First-principles data

| Crystal | Space group | Theory | E_form [eV atom⁻¹] |
|---|---|---|---|
| calcite-type ScBO3 | R-3c | r2SCAN+rVV10 | -3.32 |
| tetragonal Ga1 Li1 Se4 Zn2 | I-42m | r2SCAN meta-GGA | -0.95 |
| rhombohedral C3 Mo2 Zr2 | R-3m | r2SCAN meta-GGA | -0.56 |
| CaIn2F4 | I4/mmm | rev-vdW-DF2 | -2.77 |